Calculated properties

r2SCAN meta-GGA gives substitutional Bi on the Si site at the C49-TiSi2(021)/Si(110) interface (0.6 × 10¹⁴ atoms per square centimeter) (remark: an idealized interface; this method failed its lab check) a change in n-type Schottky barrier height (doped − undoped) of -0.06 eV.